Computed values

- WMoSi2C4 [#156], Al_Si center (site 1 of 2), 1 out of 8: r2SCAN+SOC density of states within about 0.4 eV of the Fermi energy 0.381 states/eV per atom